We ran r2SCAN meta-GGA on cubic CaMg$_{15}$Si$_8$ [F-43m, #216] (temperature: 300, doping: 20) and found that its complexity factor with 10²⁰ holes per cm³ at 300 K is 9.7, its peak power factor with holes at 300 K for 10 fs is 26.5 μW/(cm K²), its peak power factor with holes at 300 K for 10 fs along the best axis is 26.5 μW/(cm K²) and its ratio of the best axis's peak power factor with holes at 300 K to the worst axis's at that doping is 1.0.